Computed values

When B2 PtSc is calculated with r2SCAN meta-GGA, the magnetic moment is 0.00 μB per atom. We ran rev-vdW-DF2 on SiICl2 (space group C2/m) and found that its magnetic moment is 0.00 μB per atom. When B4Mn3Mo3 (space group Amm2, #38) is calculated with r2SCAN meta-GGA (remark: the magnetic order is undecided), the magnetic moment is 0.00 μB per atom. When CuHf4Si4 (space group C2/m, #12) is calculated with r2SCAN meta-GGA, the magnetic moment is 0.00 μB per atom. When Mg2HgZnSe4 (space group I-42m) is calculated with r2SCAN+rVV10, the magnetic moment is 0.00 μB per atom. We ran r2SCAN meta-GGA on AlW2 (space group P4_2/mnm, #136) and found that its magnetic moment is 0.00 μB per atom. We ran vdW-DF3-opt2 on Hf2NbTe2 (space group I4/mmm, #139) and found that its magnetic moment is 0.00 μB per atom. When As2Mg (space group I4_122, #98) is calculated with r2SCAN+rVV10, the magnetic moment is 0.00 μB per atom. When Ba2MnO6Te (space group Fm-3m, #225) is calculated with r2SCAN meta-GGA, the magnetic moment is 0.00 μB per atom. We ran r2SCAN meta-GGA on Cu3Ga2Sr (space group Cmmm, #65) and found that its magnetic moment is 0.00 μB per atom. When NbNiSi (space group Pnma, #62) is calculated with r2SCAN meta-GGA, the magnetic moment is 0.00 μB per atom. We ran r2SCAN meta-GGA on C2Ca2Ni (space group C2/c, #15) and found that its magnetic moment is 0.00 μB per atom. We ran r2SCAN+rVV10 on Ba2BiNbO6 (space group R-3) and found that its magnetic moment is 0.00 μB per atom. We ran r2SCAN meta-GGA on NbCrSi (space group P-62m) and found that its magnetic moment is 0.73 μB per atom. When Ho2Cu2Sn (space group Cmmm) is calculated with r2SCAN meta-GGA (remark: 4f moments left out), the magnetic moment is 0.00 μB per atom. We ran r2SCAN meta-GGA on Au8Ir (space group I4/mmm, #139) and found that its magnetic moment is 0.00 μB per atom. We ran r2SCAN meta-GGA on Ga5NiSc (space group P4/mmm, #123) and found that its magnetic moment is 0.00 μB per atom. We ran r2SCAN meta-GGA on AgI3V (space group Pnma, #62) (remark: the magnetic order is undecided) and found that its magnetic moment is 0.60 μB per atom. When PtSnS (space group P213) is calculated with HSE06 hybrid DFT, the magnetic moment is 0.00 μB per atom. When anti-Ruddlesden-Popper Ca4OP2 is calculated with r2SCAN meta-GGA, the magnetic moment is 0.00 μB per atom. We ran r2SCAN meta-GGA on Ru5Si3Zr2 (space group R-3m, #166) and found that its magnetic moment is 0.00 μB per atom. We ran r2SCAN meta-GGA on Fe4Ni5 (space group I4/mmm) and found that its magnetic moment is 1.64 μB per atom. We ran r2SCAN+rVV10 on CuNbTe2 (space group P2_1/m, #11) and found that its magnetic moment is 0.00 μB per atom. When Al2CNV4 (space group P-3m1, #164) is calculated with r2SCAN meta-GGA, the magnetic moment is 0.00 μB per atom. We ran r2SCAN+rVV10 on AlLa2Te (space group Cmcm, #63) (remark: the magnetic order is undecided) and found that its magnetic moment is 0.06 μB per atom. When Ba4Cu3GdO9 (space group Pm-3n, #223) is calculated with r2SCAN meta-GGA (remark: the magnetic order is undecided), the magnetic moment is 0.42 μB per atom. When HfMoSb4 (space group Cm, #8) is calculated with PBE0, the magnetic moment is 0.00 μB per atom. When Ga4Ni3Sr3 (space group R3m, #160) is calculated with r2SCAN meta-GGA, the magnetic moment is 0.00 μB per atom. We ran r2SCAN meta-GGA on Cu3Ir (space group R-3m, #166) and found that its magnetic moment is 0.00 μB per atom. When Fe2IrSi (space group F-43m, #216) is calculated with r2SCAN meta-GGA, the magnetic moment is 1.28 μB per atom. When CaMnSe2 (space group P3m1) is calculated with r2SCAN+rVV10, the magnetic moment is 0.00 μB per atom. When AsMgNa (space group P4/nmm, #129) is calculated with r2SCAN meta-GGA, the magnetic moment is 0.00 μB per atom.